[HSE06] zinc-blende InP (space group F-43m), Ru on In's site, net spin 1 μB at charge 0 and 2 μB at charge -1 (remark: such values missed their lab check): energy released on relaxing charge state 0 from the equilibrium geometry of charge state -1 to its own = 0.19 eV, HR factor, q = 0, starting at the q = -1 geometry = 13, effective vibrational energy ħΩ of the charge 0 state along the 0/-1 configuration coordinate = 14 meV, energy released on relaxing charge state -1 from the equilibrium geometry of charge state 0 to its own = 0.19 eV, HR factor, q = -1, starting at the q = 0 geometry = 12, effective vibrational energy ħΩ of the charge -1 state along the 0/-1 configuration coordinate = 14 meV
[r2SCAN+rVV10] amorphous La2O3, reaction La-O + H2 → La-H + H-O of one molecule with one La-O bond, at one 2.44 Å bond picked for a low transition state, with the attacked La bonded to 6 O, and the leaving O to 4 La at angles of 90°, 119° and 137° to the bond, in the product (remark: a learned potential made the glass; other bonds change too; the attacked bond doesn't fully break): Bader charge on the attacked La atom = 2.08 e, net Bader charge on the departing O = -1.37 e, atoms-in-molecules (AIM) net charge of the molecule's attacking hydrogen = -0.64 e, partial charge (Bader) on the transferred H = 0.53 e
[r2SCAN on HSE06 geometries] alpha-Al2O3 (space group R-3c), C on Al's site next to Zn on Al's site, charge -1, spin 1/2, about C1 symmetry, nucleus: Al with 6 O at 1.75 to 2.12 Å, 3.09 Å from the atom with the most spin: ∫(ρ↑ − ρ↓) dV over the atom's Voronoi cell = 0.008 electrons
[HSE06] alpha-quartz SiO₂, P–P complex (PSi–PSi), N↑ − N↓ equivalent to 1 μB at q = -1 and 0 μB at q = -2, higher-lying local minimum at q = -1 (remark: one charge is never the lowest (negative U); one vibration describes it poorly; such values missed their lab check): HR factor, q = -1, starting at the q = -2 geometry = 75, effective vibrational energy ħΩ of the charge -1 state along the -1/-2 configuration coordinate = 20 meV, HR factor, q = -2, starting at the q = -1 geometry = 64, effective vibrational energy ħΩ of the charge -2 state along the -1/-2 configuration coordinate = 25 meV, FWHM at 0 K of the luminescence from hole capture by a centre of charge -2 = 0.56 eV